[PBE] orthorhombic Al3 O4 [Imma]: heat of formation = -2.5 eV per atom
[LAK] sudburyite (PdSb) [P63/mmc]: computed bandgap = 0.0 eV [measured: band gap 0 eV (B8_1, a metal, no gap)]